r2SCAN gives LaSc3Se6 (P2_1/m) a hole effective mass at 5° from [10−1] of 0.25 m_0, a mh* (∥ b) of 0.84 m_0 and a hole effective mass at 6° from [101] of 1.1 m_0.

r2SCAN shifted to the HSE06 gap predicts that CsV2SbO8 (P-3) has a direct absorption edge (α = 1 μm⁻¹) of 4.59 eV, a calculated absorption onset energy minus bandgap of 0.12 eV, a direct absorption edge (α = 10 μm⁻¹) of 5.19 eV, a direct optical absorption coefficient α at λ = 589 nm of 0.00 per μm and a theoretical maximum power conversion efficiency of a 0.5 μm thick solar cell from direct absorption of 0.0 %.